crystal; system; functional; remark; result
corundum (Al₂O₃); substitutional Sn on the Al site, spin magnetic moments of 0 and 1 μB in charge states +1 and 0, respectively; r2SCAN meta-GGA; "one charge is never the lowest (negative U); such values missed their lab check"; PL band width W(0 K) for hole capture by the 0 state 0.72 eV
aqueous-phase Si–N bond breaking by HF in silicon nitride modeled by the SiF₃-NHSiH₃ cluster; plus 6 explicit H2O, etchant conc. 1 M, proceeding associatively; ωB97M-V/C-PCM//B3LYP-D4; "this method missed its lab check; the change with temperature is unreliable; ωB97M-V's Si-N barriers are far below those from measured etch rates"; log10 of the reaction rate per bond in 1/s from the Eyring equation at 80 °C with 1 M etchant 4.1
the reaction SiH2I2* → SiH2I* + I* on Si-terminated C54-TiSi2(111) precovered with 10.3 Cl per nm²; 1.36 nm² cell; r2SCAN+rVV10//rev-vdW-DF2; "the same calculation in rev-vdW-DF2 missed its lab check on clean surfaces' barriers; the layer has a lower arrangement that the search missed; the barrier may be too high, as the path starts above the reactants' lowest state; the surface itself rearranges; counts from the reactant's rearranged layer; the top may be too high, as its layer is in a higher form than the reactant's; may include a further rebuilding of the surface; no saddle was found on the path"; energy of the highest point on the proposed path relative to the gas-phase reactant 2.05 eV
reaction Ir(EtCp)(cod)* → Ir(cyclo[C(CHCH3)CHCHCHCH])(cod)* + H* on Ir(211); cod: 1,5-cyclooctadiene; r2SCAN+rVV10//rev-vdW-DF2; "this method puts whole depositions too far uphill; an adsorbate's ring lies on the surface, and has nearly left its metal"; ΔE of reaction with adsorbates at infinite separation -1.17 eV
non-crystalline In–Ga–Zn oxide with [In]:[Ga]:[Zn] = 2:1:1; "Ga atom (bonded to 5 O; to 4 O without the defect; 3.76 Å from the defect) at an O vacancy with one H 2.9 Å away (charge -1; as H on metal; the missing O was bonded to 2 In, 1 Ga and 1 Zn; the metals nearest to the vacant site are Ga at 1.6 Å, In at 1.9 Å, Zn at 2.3 Å, In at 2.3 Å and Zn at 3.0 Å)"; LAK on r2SCAN geometries; "such values missed their lab check; a learned potential made the glass; it may ionize in a larger cell; metals trap two of the electrons, and in HSE06 such forms are almost never as stable as charge +1"; ⁷¹Ga NMR quadrupolar coupling parameter C_Q 12.2 MHz
tetragonal HfO₂:La,P (P42/nmc, 3.12% La and 3.12% P relative to all cations); fully relaxed, single Hf₃₀LaPO₆₄ SQS; r2SCAN meta-GGA; "not checked against measurements; the tetragonal cell is distorted, and is tetragonal only on average"; mean high-frequency relative permittivity 4.64
fluorinated m-HfO₂(-111) at a coverage of 18.3 F atoms nm⁻²; "surface Hf atom (bonded to 5 F and 2 O, and to O of the adsorbate; 1.2 Å below the adsorbate-free surface's top heavy atom) beside adsorbed atomic O, adsorption density 0.76 nm⁻²"; r2SCAN+rVV10; "the surface is metastable, as it has a lower form; a bond of the surface opens"; "smallest bond length d(Hf–F) 1.87 Å; largest bond length d(Hf–F) 2.33 Å; smallest bond length d(Hf–O) 2.25 Å; largest bond length d(Hf–O) 2.33 Å; r(Hf_surf–O_ads) 2.29 Å"
GaAlAs2 (P-4m2) with S on 3.12% of the As sites (6.8×10²⁰ cm⁻³); ordered alloy, periodic array of neutral dopants, at the undoped r2SCAN lattice, no spin-orbit coupling; r2SCAN meta-GGA; not checked against measurements; electron–dopant scattering potential (rms matrix element × cell volume) for states 1.11 Å⁻¹ apart and 0.00 eV from the band edge 93 eV Å³
clean (010) surface of β-Ga₂O₃; "surface Ga atom (bonded to 3 O, and to F of the adsorbate; 0.1 Å below the adsorbate-free surface's top heavy atom; one of 3 alike) beside intact adsorbed MoF6, adsorption density 0.73 nm⁻²"; r2SCAN ΔSCF on r2SCAN+rVV10 geometries; "its lab check passed, but had no case like this; the surface is metastable, as it has a lower form; partly dissociated, with a bond stretched by over 18%; its calibration, in a metal, may not carry over; at best metastable, as a reacted form is lower; a bond of the surface opens"; Ga 2p3/2 core ionization energy (relative to the vacuum level of the surface with no adsorbate, calibrated using one experimental peak) 1123.02 eV
Si(100) 2×1 with both atoms of every dimer bearing one Br; "etch step Br2(g) → Br (on its neighbour Si and the site's own Si) + Br (on the site's own Si), with the surface's Si-Si (the named bond) parted (the first reaction of Br2 near the Si-Si back bond of (*Si)2SiBr2; once the site has reacted with 1 Br2), A = 1.18 nm² per surface cell"; r2SCAN+rVV10; "includes the strain of a crowded layer; one ligand starts as a bridge to another atom; the saddle covers only a later part of the step"; "r‡(Br-Br), bond cleaved in the reaction 2.34 Å; lower bound on the imaginary frequency of the transition state 49 cm^-1"
reactant complex (RC) of the oxidative addition PtCl₂(CO)(g) + H₂S(g) → PtH(SH)Cl₂(CO)(g); spin singlet; r2SCAN-D4//ωB97X-D3(BJ); not checked against measurements; enthalpy at 298 K with respect to the infinitely separated reactants -135.5 kJ/mol
step in which adsorbed W(CH₃)Br₄ and adsorbed H react to give adsorbed WBr₄ and adsorbed CH₄ on W(110); -; optB88-vdW//rev-vdW-DF2; this method puts whole depositions too far uphill; ΔE of reaction with adsorbates at infinite separation -0.15 eV
BAs (F-43m) with Mg on 6.25% of the B sites (2.3×10²¹ cm⁻³); periodic array of neutral dopants, at the undoped r2SCAN lattice, no spin-orbit coupling; LAK on r2SCAN geometries; not checked against measurements; free-hole count per dopant 1
InAlP2 (P-4m2) with Mg on 6.25% of the In sites (6.8×10²⁰ cm⁻³); ordered alloy, periodic array of neutral dopants, at the undoped r2SCAN lattice, no spin-orbit coupling; HSE06 on r2SCAN geometries; not checked against measurements; "doped-to-undoped band velocity ratio at the Fermi surface, corrected for supercell band folding 0.99; Fermi-surface spectral weight of the unfolded band 96 %; site-projected band weight on Mg (Fermi surface) 0.6 %; site-projected band weight at the Fermi surface (replaced atom, before doping) 1.1 %"
CH₂CCH₂O(a) → CH₂CCH₂(a) + O(a) on the Co(0001) facet; -; rev-vdW-DF2; "not checked against measurements; the program warned about an electronic state"; ΔE of reaction with adsorbates at infinite separation -0.64 eV
β-phase Si₃N₄(0001) at coverages of 6.0 NH₂ nm⁻² and 6.0 NH nm⁻²; reaction N-H* + Ga(NMe2)3 → N-Ga(NMe2)2* + HNMe2 (first ligand exchange), lateral cell size 1.50 nm²; transition-state theory on r2SCAN+rVV10; "this method missed its lab check on barriers; the products lie above the transition state"; "log10 k for the surface reaction of the adsorbed reactant (k in s⁻¹, 100 °C) 5.9; log10 k for the surface reaction of the adsorbed reactant (k in s⁻¹, 200 °C) 7.3; log10 k for the surface reaction of the adsorbed reactant (k in s⁻¹, 300 °C) 8.3; log10 k for the surface reaction of the adsorbed reactant (k in s⁻¹, 400 °C) 9.0"